{"formula": "bare Ir(111) surface", "case": "Co atom (in C11H10Co2O5; bonded to 4 C and Co, and to Ir of the surface) of the adsorbed product of the step CCTBA → CO* + C11H10Co2O5* (CCTBA dissociates at its Co-C bond), coverage 0.98 per nm²", "xc": "r²SCAN ΔSCF on r²SCAN+rVV10 geometries", "remark": "not checked against measurements; the product may have lower forms; less sure for a transition metal in a compound", "core-level Co 2p3/2 binding-energy shift (relative to Co bonded to 5 C and Co in gaseous CCTBA, after adding the adsorbate-free surface's work function) [eV]": -2.71, "initial-state part of the Co 2p3/2 shift (relative to Co bonded to 5 C and Co in gaseous CCTBA, after adding the adsorbate-free surface's work function) [eV]": -0.45, "final-state (screening) part of the Co 2p3/2 shift (relative to Co bonded to 5 C and Co in gaseous CCTBA, after adding the adsorbate-free surface's work function) [eV]": -2.26}